## W(110) (bare) against a-Si3N4 terminated by NH2 at 4.3 per nm² and NH at 4.3 per nm², initial uptake of MoCl5 after the inhibitor p-toluidine (100 Pa; a full layer wherever it stays), under 10 Pa of precursor
transition-state theory on r²SCAN+rVV10 (no better than guessing on published processes) results
remark: this method missed its lab check on sticking probabilities; first steps on ideal surfaces, not a film's selectivity; one patch of a glass that a learned potential made; the slab has a lower form; this approach missed its lab check on selectivity; uptake on Si3N4 may be too high; uptake on W(110) may be too high
log10 of the uptake rate ratio of W(110) to Si3N4 at 250 °C: 0.0
log10 of the uptake rate ratio of W(110) to Si3N4 at 400 °C: 0.1
log10 of the uptake rate ratio of W(110) to Si3N4 at 550 °C: 0.5